Computed values

bare Ru(0001) versus α-cristobalite SiO2(101) with 4.9 single silanols per nm², initial uptake of bis(cyclopentadienyl)ruthenium with no inhibitor, P<sub>prec</sub> = 10 Pa
functional: transition-state theory on r²SCAN+rVV10 (no better than guessing on published processes)
remark: this method missed its lab check on sticking probabilities; first steps on ideal surfaces, not a film's selectivity; the limits are for a further step that takes 1 s or no time; this approach missed its lab check on selectivity; uptake on Ru(0001) may be too high
lower limit of log10 of the uptake rate on Ru(0001) over that on hydroxylated cristobalite (150 °C): 17.2
upper limit of log10 of the uptake rate on Ru(0001) over that on hydroxylated cristobalite (150 °C): 23.0